| formula | space group | functional | result |
|---|---|---|---|
| NbVSn | I4mm | r2SCAN meta-GGA | mean atoms-in-molecules (AIM) basin volume for Nb 17.7 Å3; mean atoms-in-molecules (AIM) basin volume for V 13.2 Å3; mean atoms-in-molecules (AIM) basin volume for Sn 21.8 Å3 |
| Ag3Ga4MgSr2 | P-4m2 | r2SCAN meta-GGA | mean atoms-in-molecules (AIM) basin volume for Sr 19.9 Å3; mean atoms-in-molecules (AIM) basin volume for Mg 7.9 Å3; mean atoms-in-molecules (AIM) basin volume for Ag 25.9 Å3; mean atoms-in-molecules (AIM) basin volume for Ga 24.3 Å3 |
| Ge12P3PdSi16 | P1 | r2SCAN meta-GGA | mean atoms-in-molecules (AIM) basin volume for Pd 22.5 Å3; mean atoms-in-molecules (AIM) basin volume for Ge 22.3 Å3; mean atoms-in-molecules (AIM) basin volume for Si 19.2 Å3; mean atoms-in-molecules (AIM) basin volume for P 23.1 Å3 |
| BiGd3O3 | C2/m | r2SCAN meta-GGA | mean atoms-in-molecules (AIM) basin volume for Gd 16.7 Å3; mean atoms-in-molecules (AIM) basin volume for Bi 41.6 Å3; mean atoms-in-molecules (AIM) basin volume for O 15.2 Å3 |
| Pt2RhAl | Cmmm | r2SCAN meta-GGA | mean atoms-in-molecules (AIM) basin volume for Pt 18.9 Å3; mean atoms-in-molecules (AIM) basin volume for Rh 14.4 Å3; mean atoms-in-molecules (AIM) basin volume for Al 5.4 Å3 |
| CaFeMg14O16 | P4/mmm | r2SCAN+U | mean atoms-in-molecules (AIM) basin volume for Ca 9.6 Å3; mean atoms-in-molecules (AIM) basin volume for Mg 4.6 Å3; mean atoms-in-molecules (AIM) basin volume for Fe 9.1 Å3; mean atoms-in-molecules (AIM) basin volume for O 14.2 Å3 |
| Ca8Pt2Zn | Cm | r2SCAN meta-GGA | mean atoms-in-molecules (AIM) basin volume for Ca 19.7 Å3; mean atoms-in-molecules (AIM) basin volume for Pt 59.6 Å3; mean atoms-in-molecules (AIM) basin volume for Zn 61.2 Å3 |
| LaMgY | Cmcm | r2SCAN meta-GGA | mean atoms-in-molecules (AIM) basin volume for La 35.8 Å3; mean atoms-in-molecules (AIM) basin volume for Y 28.3 Å3; mean atoms-in-molecules (AIM) basin volume for Mg 30.4 Å3 |
| TiOF2 (titanium oxyfluoride) | P4/mmm | r2SCAN meta-GGA | mean atoms-in-molecules (AIM) basin volume for Ti 6.8 Å3; mean atoms-in-molecules (AIM) basin volume for O 16.2 Å3; mean atoms-in-molecules (AIM) basin volume for F 14.7 Å3 |
| AuBa5Pd2 | I4/mcm | r2SCAN meta-GGA | mean atoms-in-molecules (AIM) basin volume for Ba 33.9 Å3; mean atoms-in-molecules (AIM) basin volume for Pd 35.0 Å3; mean atoms-in-molecules (AIM) basin volume for Au 50.0 Å3 |
| RuW2Se4 | P-1 | r2SCAN meta-GGA | mean atoms-in-molecules (AIM) basin volume for Ru 14.5 Å3; mean atoms-in-molecules (AIM) basin volume for W 14.0 Å3; mean atoms-in-molecules (AIM) basin volume for Se 27.4 Å3 |
| IrK2Nd2O7 | R-3c | r2SCAN meta-GGA | mean atoms-in-molecules (AIM) basin volume for K 17.6 Å3; mean atoms-in-molecules (AIM) basin volume for Nd 16.7 Å3; mean atoms-in-molecules (AIM) basin volume for Ir 10.3 Å3; mean atoms-in-molecules (AIM) basin volume for O 14.0 Å3 |